DFT results

Mo2O4(SO4) [P21] by r²SCAN+U -> net magnetization 0.00 μ_B/atom